First-principles data

r2SCAN meta-GGA gives Al4 Ir1 Rh3 [P4/mmm, no. 123] (under biaxial strain of +2% in the (110) plane, other dimensions fixed) a DOS near EF (about ±0.2 eV) of 0.303 states/eV per atom, an energy relative to the unstrained structure of 16.30 meV/atom and a mean in-plane normal stress in the tension-positive convention of 9.363 GPa.
r2SCAN+D3(BJ) gives Zr3S2Se2Te2 [P3m1] (on the lattice of Mo3S2Se2Te2) a DOS near EF (about ±0.2 eV) of 0.549 states/eV per atom.
DFT (PBEsol) predicts that Cu7Pb [I4/mmm] (on the lattice of Fe7Pb) has a DOS near EF (about ±0.2 eV) of 0.303 states/eV per atom, an elastic stiffness c11 of 256.2 GPa, an elastic stiffness c12 of 74.71 GPa, an elastic stiffness c13 of 170.4 GPa and an elastic stiffness c33 of 173.2 GPa.
HSE06 hybrid DFT predicts that Pt1 Ru1 Sc2 [Fm-3m, no. 225] has a DOS near EF (about ±0.2 eV) of 0.142 states/eV per atom.
DFT-LDA predicts that Cu1 Mn1 P2 Y1 [I-4m2, no. 119] (remark: not the ground state) has a DOS near EF (about ±0.2 eV) of 0.612 states/eV per atom, a spin polarization near the Fermi level of -28.95 % and a largest local spin magnetic moment μ_spin of 1.393 Bohr magnetons.
HISS predicts that Ag1 Sr5 [P4/mmm, no. 123] (under biaxial strain of +2% in the (100) plane, other dimensions fixed) has a DOS near EF (about ±0.2 eV) of 1.009 states/eV per atom and a mean in-plane normal stress in the tension-positive convention of 0.632 GPa.
DFT (PBEsol) gives NbW2AgAl5 [C2] (+1% biaxial strain in the (100) plane) (remark: doubtful: it relaxed to a cell whose proportions differ from the given one's by over 8%) a DOS near EF (about ±0.2 eV) of 0.540 states/eV per atom, an energy relative to the unstrained structure of 1.688 meV/atom and a mean in-plane normal stress in the tension-positive convention of 1.734 GPa.
TPSS predicts that C3 O1 Ti4 [Cmmm, no. 65] has a DOS near EF (about ±0.2 eV) of 0.323 states/eV per atom.
DFT (PBEsol) predicts that Co5 Ge3 [Cmmm, no. 65] has a DOS near EF (about ±0.2 eV) of 0.654 states/eV per atom, a spin polarization near the Fermi level of -4.38 %, a largest local spin magnetic moment μ_spin of 0.411 Bohr magnetons, a magnetocrystalline anisotropy energy (positive for an easy axis) of 0.011 meV/atom, a uniaxial magnetocrystalline anisotropy constant Ku (positive for easy axis) of 0.157 MJ/m³ and an orbital part of the moment on the most strongly magnetic element of 0.009 Bohr magnetons.
r2SCAN meta-GGA predicts that Al1 Mn2 V3 [P4/mmm, no. 123] has a DOS near EF (about ±0.2 eV) of 0.810 states/eV per atom.
optPBE-vdW gives hexagonal ditantalum nitride [P-31m, no. 162] (+2.4% uniaxial deformation along [1-100], cell otherwise fixed) a DOS near EF (about ±0.2 eV) of 0.376 states/eV per atom, an energy relative to the unstrained structure of 10.31 meV/atom and a uniaxial normal stress (compression negative) of 10.12 GPa.
DFT (PBEsol) gives Co3 Si5 W1 [I-4m2, no. 119] (+1.6% biaxial strain parallel to (001)) a DOS near EF (about ±0.2 eV) of 0.282 states/eV per atom, an energy relative to the unstrained structure of 6.268 meV/atom and a mean in-plane normal stress in the tension-positive convention of 4.852 GPa.
rev-vdW-DF2 predicts that VReSe3Te [Pm] (-2% biaxial strain in the (001) plane) has a DOS near EF (about ±0.2 eV) of 0.396 states/eV per atom, an energy relative to the unstrained structure of 8.730 meV/atom and a mean in-plane normal stress in the tension-positive convention of -3.376 GPa.
vdW-DF gives Ca1 O5 Pd1 Sr2 [Immm, no. 71] a DOS near EF (about ±0.2 eV) of 0.240 states/eV per atom.
DFT (PBEsol) predicts that Mn1 Ni5 Rh1 Ta1 [Pmmm, no. 47] (-1.6% [010] uniaxial strain) has a DOS near EF (about ±0.2 eV) of 0.775 states/eV per atom, a spin polarization near the Fermi level of 6.01 %, a largest local spin magnetic moment μ_spin of 3.291 Bohr magnetons, an energy relative to the unstrained structure of 2.986 meV/atom and a uniaxial normal stress (compression negative) of -5.014 GPa.
r2SCAN meta-GGA gives Al3 As1 Sb2 [Cm, no. 8] a DOS near EF (about ±0.2 eV) of 0.478 states/eV per atom.